hexagonal SiC (carborundum) (space group P63/mmc, #194)
functional: DFT-LDA
remark: doubtful: it includes the strain energy of another functional's geometry
ΔE relative to R3m: 774.8 meV/atom